DFT results

According to r2SCAN+D3(BJ)-ATM, a neutral S-on-B antisite in SrYBS4 [P21/m] (28-atom cell) has a net magnetic moment of the simulation cell (spin only) of 1 μ_B and a maximum spin magnetic moment on a single atom of 0.210 μ_B.
At the r2SCAN meta-GGA level, the point defect Pd_In in CuAu-ordered CuInS2 [P-4m2] (substituted fraction x = 1/8) (remark: doubtful: the moment doesn't fit the electron count, so bands are partly filled on this k-mesh) shows a net magnetic moment of the simulation cell (spin only) of 1.889 μ_B and a maximum spin magnetic moment on a single atom of 0.638 μ_B.
According to r2SCAN+D3(BJ), the point defect Pd_Ga in beta-GaSe (substituted fraction x = 1/16) (remark: doubtful: the moment doesn't fit the electron count, so bands are partly filled on this k-mesh) has a net magnetic moment of the simulation cell (spin only) of 0.778 μ_B and a maximum spin magnetic moment on a single atom of 0.290 μ_B.
According to HLE16, the point defect Li_Si in beta-Si3N4 (substituted fraction x = 1/18) has a net magnetic moment of the simulation cell (spin only) of 3.001 μ_B and a maximum spin magnetic moment on a single atom of 0.648 μ_B.
At the HISS level, the point defect V_Ni[0] in Mg2Rh5NiB2 [P4/mbm] (40-atom supercell) (remark: doubtful) shows a net magnetic moment of the simulation cell (spin only) of 4.522 μ_B.
According to r2SCAN meta-GGA, the point defect Ta_Y (15-fold site) in Y2Co12P7 [P-6] (substituted fraction x = 1/4) (remark: doubtful: the cells may differ in a second way, such as a distortion that only some of them made, so their differences needn't come from the stated change) has a net magnetic moment of the simulation cell (spin only) of 16.05 μ_B.
At the v2-sregTM level, Lu substituting for Sc in ScCrS3 [R-3] (1 in 6) shows a net magnetic moment of the simulation cell (spin only) of 17.98 μ_B and a maximum spin magnetic moment on a single atom of 2.868 μ_B.
According to PBEsol+SOC, the point defect V_In[0] in Sc2InN3 [Pmmm] (24-atom supercell) (remark: doubtful: the moment doesn't fit the electron count, so bands are partly filled on this k-mesh) has a net magnetic moment of the simulation cell (spin only) of 2.421 μ_B, a maximum spin magnetic moment on a single atom of 0.329 μ_B and a maximum absolute m_orb over all atomic sites of 0.001 μ_B.
At the HSE06 hybrid DFT level, the point defect Bi_Sn (next to 4 S and 2 Te) in a sheet of ordered SnS1.5Te0.5 (substituted fraction x = 1/12) (remark: doubtful) shows a net magnetic moment of the simulation cell (spin only) of 1 μ_B.
At the DD-RSH-CAM level, a neutral Ag vacancy in CsAgO [I4/mmm] (36-atom cell) shows a net magnetic moment of the simulation cell (spin only) of 1 μ_B.
According to DFT (PBEsol), Pb substituting for Sc in thortveitite-type Sc2Ge2O7 [C2/m] (12.5% Pb) has a net magnetic moment of the simulation cell (spin only) of 1 μ_B and a maximum spin magnetic moment on a single atom of 0.179 μ_B.
According to optB86b-vdW, Sb substituting for Mg in orthorhombic MgSiN2 [Pna21] (12.5% Sb) has a net magnetic moment of the simulation cell (spin only) of 0.999 μ_B and a maximum spin magnetic moment on a single atom of 0.278 μ_B.
At the r2SCAN+D3(BJ) level, a neutral Se vacancy (next to 3 Mo) in a sheet of NbMo2Se6 (27-atom cell) shows a net magnetic moment of the simulation cell (spin only) of 0.999 μ_B and a maximum spin magnetic moment on a single atom of 0.193 μ_B.
According to HSEsol, the point defect Ni_Mn in θ-MnN (substituted fraction x = 1/16) (remark: doubtful) has a net magnetic moment of the simulation cell (spin only) of 2.251 μ_B.
According to r2SCAN+D3(BJ), the point defect Si_P in α-CuP2O4H4 (dopant: Si, 25%) has a net magnetic moment of the simulation cell (spin only) of 1 μ_B and a maximum spin magnetic moment on a single atom of 0.737 μ_B.
According to N12, a neutral H interstitial in Cd3Zn5Se8 [Pmm2] (32-atom cell) has a net magnetic moment of the simulation cell (spin only) of 0.901 μ_B and a maximum spin magnetic moment on a single atom of 0.228 μ_B.
According to DFT (PBEsol), the point defect H_i[0] in Ca2MnSbO6 [C2/m] (40-atom supercell) (remark: not the ground state) has a net magnetic moment of the simulation cell (spin only) of 17 μ_B and a maximum spin magnetic moment on a single atom of 3.479 μ_B.
According to DFT (PBEsol), the point defect V_Cd[0] (next to 4 Te) in Cd4Zn3Se2Te5 [R3m] (42-atom supercell) (remark: doubtful) has a net magnetic moment of the simulation cell (spin only) of 0.207 μ_B and a maximum spin magnetic moment on a single atom of 0.030 μ_B.
According to DFT (PBEsol), the point defect Hf_Y in scheelite LiYF4 (substituted fraction x = 1/4) has a net magnetic moment of the simulation cell (spin only) of 1 μ_B and a maximum spin magnetic moment on a single atom of 0.447 μ_B.
At the OFR2 level, the point defect V_Cd[0] (site 2 of 2) in Mg2Cd2Zn3O7 [R3m] (42-atom supercell) (remark: doubtful: the moment doesn't fit the electron count, so bands are partly filled on this k-mesh) shows a net magnetic moment of the simulation cell (spin only) of 1.786 μ_B and a maximum spin magnetic moment on a single atom of 0.400 μ_B.
According to DFT-LDA, the point defect V_As[0] (site 2 of 2) in Al5As3Se3 [Pm] (33-atom supercell) (remark: doubtful: the moment doesn't fit the electron count, so bands are partly filled on this k-mesh) has a net magnetic moment of the simulation cell (spin only) of 0.719 μ_B and a maximum spin magnetic moment on a single atom of 0.063 μ_B.
According to HSE06 hybrid DFT, the point defect Ba_La in LaInO3 [P63/mmc] (substituted fraction x = 1/6) has a net magnetic moment of the simulation cell (spin only) of 1 μ_B and a maximum spin magnetic moment on a single atom of 0.115 μ_B.
At the r2SCAN meta-GGA level, a neutral Al vacancy (site 3 of 3) in GaAlO3 [Cm] (30-atom cell) shows a net magnetic moment of the simulation cell (spin only) of 3 μ_B and a maximum spin magnetic moment on a single atom of 0.609 μ_B.
At the r2SCAN+rVV10 level, the point defect Fe_Be in B3 BeTe (substituted fraction x = 1/16) shows a net magnetic moment of the simulation cell (spin only) of 4 μ_B and a maximum spin magnetic moment on a single atom of 3.375 μ_B.
At the DFT (PBEsol) level, the point defect Ga_Si in CuInSiO4 [Imma] (substituted fraction x = 1/6) shows a net magnetic moment of the simulation cell (spin only) of 0.927 μ_B and a maximum spin magnetic moment on a single atom of 0.241 μ_B.
At the BEEF-vdW level, N substituting for O (site 3 of 4) in YScTi2O7 [C2] (14.3% N) shows a net magnetic moment of the simulation cell (spin only) of 1 μ_B and a maximum spin magnetic moment on a single atom of 0.540 μ_B.
At the DFT (PBEsol) level, the point defect V_Li[0] in Cs2LiPO4 [Cmc21] (32-atom supercell) shows a net magnetic moment of the simulation cell (spin only) of 1 μ_B and a maximum spin magnetic moment on a single atom of 0.127 μ_B.
According to HSE06 hybrid DFT, the point defect Cu_i[0] in BeCdZn2S4 [R3m] (32-atom supercell) (remark: doubtful) has a net magnetic moment of the simulation cell (spin only) of 0.485 μ_B and a maximum spin magnetic moment on a single atom of 0.068 μ_B.
According to r2SCAN meta-GGA, the point defect V_Ag[0] in Cs2AgF5 [P4/mmm] (32-atom supercell) (remark: doubtful) has a net magnetic moment of the simulation cell (spin only) of 3 μ_B.
According to DFT-LDA, the point defect Al_As (next to 6 Cr and 3 Ti) in TiCrAs [P-62m] (substituted fraction x = 1/9) (remark: doubtful) has a net magnetic moment of the simulation cell (spin only) of 0.000 μ_B.
According to DFT-LDA, the point defect Bi_Si in beta-cristobalite SiO2 [I-42d] (dopant: Bi, 25%) has a net magnetic moment of the simulation cell (spin only) of 1 μ_B and a maximum spin magnetic moment on a single atom of 0.247 μ_B.
At the TM level, the point defect Nb_Hf in Cs2Ag2HfSe4 [C222] (substituted fraction x = 1/4) shows a net magnetic moment of the simulation cell (spin only) of 1 μ_B and a maximum spin magnetic moment on a single atom of 0.653 μ_B.